Simulation summary

* HfO₂ on Si(110) with an interfacial SiO₂ layer, O atom (bonded to 3 Hf at 2.00 to 2.20 Å; 2.7 Å from the defect's centre; 4.8 Å into the amorphous HfO2 from the SiO2/HfO2 interface nearest the channel's lower face) at interstitial H (charge -1; 3.7 Å into the amorphous HfO2 from the SiO2/HfO2 interface nearest the channel's lower face) in a stack: PBEsol ΔSCF on HSE06 geometries (remark: atoms' shifts narrowly missed their lab check; one small model of the interface; includes a wider rearrangement of the stack; includes this model's interface dipole) O 1s binding energy shift with respect to the average peak position within the amorphous SiO₂ on top of the channel without the defect -1.50 eV, ground-state part of the O 1s core-level binding-energy shift vs. the average line in defect-free a-SiO₂ on the channel's upper face -0.28 eV, final-state contribution to the O 1s core-level shift, referenced to the mean line in the defect-free amorphous SiO₂ on the channel's upper face -1.22 eV
* a-HfO₂/a-In₃GaZn₂O₈ stack, O atom (bonded to 1 Ga at 1.85 Å and 2 Hf at 2.00 to 2.15 Å; 0.4 Å into the amorphous HfO2 from the interface) in a stack: HSE06 ΔSCF (remark: atoms' shifts narrowly missed their lab check; one small model of the interface) O 1s binding energy shift relative to the average inside the amorphous HfO₂ 0.69 eV
* rutile GeO2 (space group P42/mnm), As on Ge's site next to a vacancy of O, charge -1, atom: O with 2 Ge at 1.85 to 1.86 Å and 1 As at 2.01 Å, 2.0 Å from the defect: r2SCAN ΔSCF (remark: such values missed their lab check) O 1s binding energy shift with respect to the pristine bulk -0.94 eV, initial-state component of the oxygen 1s XPS chemical shift, referenced to the defect-free host -0.69 eV, final-state term of the O 1s CLS (referenced to the defect-free bulk) -0.25 eV
* a-SiO₂/a-InGaZnO₄ stack, O atom (bonded to 2 Ga at 1.81 to 1.82 Å with an angle of 151°; 1.9 Å from the defect's centre; 3.9 Å into the amorphous InGaZnO4 from the interface) at a Ga vacancy with added 2 H (charge -1; 2.4 Å into the amorphous InGaZnO4 from the interface) in a stack: PBEsol ΔSCF on HSE06 geometries (remark: atoms' shifts narrowly missed their lab check; one small model of the interface; includes a wider rearrangement of the stack; atoms move off their sites) defect-induced shift in the O 1s binding energy of the same atom -0.94 eV, O 1s initial-state shift referenced to the same atom without the defect -0.91 eV, final-state (screening) contribution to the O 1s binding energy shift relative to the same atom in the defect-free structure -0.03 eV
* amorphous Ga-Zn mixed oxide with a molar Ga-to-Zn ratio of 1:2, O atom (neighbours Zn at 1.91 Å (which has 4 O), Zn at 1.94 Å (4 O), Zn at 1.96 Å (4 O), Ga at 2.05 Å (4 O)), melt-quench model no. 7, without defects: HSE06 ΔSCF on r2SCAN geometries (remark: not checked against measurements; a learned potential made the glass) O 1s core-level binding energy shift relative to the O average in the defect-free film 0.31 eV
* a-HfO₂/a-InGaZnO₄ stack, O atom (bonded to 3 Hf at 2.04 to 2.13 Å; 2.7 Å from the defect's centre; 1.7 Å into the amorphous HfO2 from the interface) at an O vacancy with added H (charge +3; 2.7 Å into the amorphous HfO2 from the interface) in a stack: PBEsol ΔSCF on HSE06 geometries (remark: atoms' shifts narrowly missed their lab check; one small model of the interface; includes a wider rearrangement of the stack; atoms move off their sites; the passivant doesn't stay bonded at the defect) defect-induced shift in the O 1s binding energy of the same atom 0.54 eV, O 1s initial-state shift referenced to the same atom without the defect 0.46 eV, final-state (screening) contribution to the O 1s binding energy shift relative to the same atom in the defect-free structure 0.08 eV
* amorphous In-Ga mixed oxide with a molar In-to-Ga ratio of 1:2, O atom (neighbours Ga at 1.82 Å (which has 3 O), Ga at 1.89 Å (5 O), In at 2.10 Å (6 O); 2.7 Å from the defect) at an O vacancy (charge 0; the missing O was bonded to 3 Ga; nearest metals Ga at 1.4 Å, Ga at 1.6 Å, Ga at 2.3 Å, In at 3.2 Å and In at 3.7 Å): HSE06 ΔSCF on r2SCAN geometries (remark: not checked against measurements; a learned potential made the glass; includes a lasting rearrangement of the glass) O 1s core-level binding energy shift relative to the O average in the defect-free film -0.92 eV
* amorphous In-Ga-Zn oxide (In:Ga:Zn = 2:1:3), O atom (neighbours In at 2.05 Å (which has 5 O), In at 2.09 Å (6 O), In at 2.11 Å (6 O); 2.95 Å from the defect) at interstitial H (charge -1; as H on metal; nearest metals Zn at 1.7 Å, In at 1.9 Å, Zn at 2.9 Å, Zn at 3.4 Å and Ga at 3.5 Å): r2SCAN ΔSCF (remark: not checked against measurements; a learned potential made the glass; usually not the lowest form at this charge; includes a lasting rearrangement of the glass; without the cell's charged background, about 0.2 eV higher per unit of positive charge) O 1s core-level binding energy shift relative to the O average in the defect-free film -0.79 eV
* hydroxylated (0001) surface of α-Al₂O₃ with a bridging OH density of 15.3 nm⁻², surface O atom (bonded to 2 Al, and to Zr of the adsorbate; level with the adsorbate-free surface's top heavy atom; one of 2 alike) beside the adsorbed product of the step O-H* + O-ZrCl3* → (O)2ZrCl2* + HCl (earlier: ZrCl4 binds at O-H and loses Cl as HCl), surface coverage 0.73 nm⁻²: r2SCAN ΔSCF on r2SCAN+rVV10 geometries (remark: its lab check passed, but had no case like this; the product may have lower forms) O 1s relative binding energy (substrate line set to zero) -0.02 eV, O 1s core-level shift excluding final-state screening, relative to the same line of the substrate 0.20 eV
* W(001)/o-Hf₀.₅Zr₀.₅O₂/W(001) capacitor, O atom (bonded to 2 Zr at 2.02 to 2.15 Å and 1 Hf at 2.29 Å; 2.1 Å from the defect's centre; 4.0 Å into the orthorhombic Hf0.5Zr0.5O2 from the electrode's outer plane that the polarization points towards) at an O vacancy (2.0 Å into the orthorhombic Hf0.5Zr0.5O2 from the electrode's outer plane that the polarization points towards) in a stack: r2SCAN ΔSCF (remark: atoms' shifts narrowly missed their lab check; one small model of the interface; the shift's zero is unsure by a few tenths of an eV) ΔBE O 1s vs. the mean reference line at 3 to 5.5 Å from the metal in pristine o-Hf₀.₅Zr₀.₅O₂ -0.44 eV
* a-InGaZnO (In:Ga:Zn = 1:2:1), O atom (of a hydroxyl; neighbours In at 2.26 Å (which has 6 O), Zn at 2.34 Å (5 O), Zn at 2.42 Å (5 O), In at 2.64 Å (6 O); H at 0.968 Å; 0.97 Å from the defect) at interstitial H (charge -1; as a hydroxyl; nearest metals In at 2.5 Å, Zn at 2.6 Å, In at 2.7 Å, In at 2.7 Å and Zn at 2.8 Å): HSE06 ΔSCF on r2SCAN geometries (remark: a learned potential made the glass; it may ionize in a larger cell; metals trap two of the electrons, and in HSE06 such forms are almost never as stable as charge +1; includes a lasting rearrangement of the glass; without the cell's charged background, about 0.2 eV higher per unit of positive charge) O 1s core-level binding energy shift relative to the O average in the defect-free film -0.01 eV
* amorphous In-Ga mixed oxide with a molar In-to-Ga ratio of 1:1, O atom (of a hydroxyl; neighbours Ga at 1.81 Å (which has 4 O), Ga at 1.90 Å (4 O); H at 1.016 Å; 1.02 Å from the defect) at interstitial H (charge -1; as a hydroxyl; nearest metals Ga at 2.4 Å, Ga at 2.6 Å, Ga at 2.6 Å, In at 2.7 Å and In at 3.4 Å): LAK ΔSCF on r2SCAN geometries (remark: a learned potential made the glass; metals trap two of the electrons, and in HSE06 such forms are almost never as stable as charge +1; without the cell's charged background, about 0.2 eV higher per unit of positive charge) O 1s core-level binding energy shift relative to the O average in the defect-free film 1.90 eV
* m-HfO₂(001)/a-SiO₂ heterostructure, O atom (bonded to 2 Hf at 1.90 to 1.99 Å with an angle of 116°; 3.6 Å from the defect's centre; 0.2 Å into the monoclinic HfO2 from the interface) at Y on Hf's site (charge -1; 0.9 Å into the monoclinic HfO2 from the interface) in a stack: PBEsol ΔSCF on HSE06 geometries (remark: atoms' shifts narrowly missed their lab check; one small model of the interface) O 1s BE shift vs. the mean BE inside defect-free m-HfO₂ -1.17 eV, initial-state contribution to the O 1s core-level shift relative to the average line inside defect-free monoclinic HfO₂ -1.23 eV, final-state component of the O 1s CLS vs. the mean line in the interior of pristine m-HfO₂ 0.06 eV
* a-Al₂O₃/a-InGaZnO₄ stack, O atom (bonded to 1 W at 1.78 Å and 2 Zn at 2.07 to 2.30 Å; bonded to the added W; 5.3 Å into the amorphous InGaZnO4 from the interface) at W on Ga's site with added H (charge +4; 6.7 Å into the amorphous InGaZnO4 from the interface) in a stack: r2SCAN ΔSCF on HSE06 geometries (remark: atoms' shifts narrowly missed their lab check; one small model of the interface; includes a wider rearrangement of the stack) defect-induced shift in the O 1s binding energy of the same atom 0.77 eV
* hydroxylated α-cristobalite SiO₂(101) (single silanols, 4.9 OH/nm²), O atom (in CoHO2; bonded to H and O) of the adsorbed product of the step O-Co(C5H5)* + H2O2 → O-Co(OOH)* + CpH (earlier: CoCp2 binds at O-H and loses Cp as CpH), surface coverage 0.61 nm⁻²: PBEsol ΔSCF on r2SCAN+rVV10 geometries (remark: not checked against measurements; the product may have lower forms) O 1s BE shift (ref. O bound to H and O in H₂O₂ gas) -2.68 eV
* amorphous In-Zn mixed oxide with a molar In-to-Zn ratio of 1:3, O atom (neighbours Zn at 1.97 Å (which has 4 O), Zn at 2.00 Å (4 O), Zn at 2.03 Å (4 O), Zn at 2.15 Å (4 O); 2.53 Å from the defect) at an O vacancy (charge +2; the missing O was bonded to 4 Zn; nearest metals Zn at 2.2 Å, Zn at 2.4 Å, Zn at 2.5 Å, Zn at 2.8 Å and Zn at 3.5 Å): LAK ΔSCF on r2SCAN geometries (remark: not checked against measurements; a learned potential made the glass; without the cell's charged background, about 0.2 eV higher per unit of positive charge) O 1s core-level binding energy shift relative to the O average in the defect-free film 0.60 eV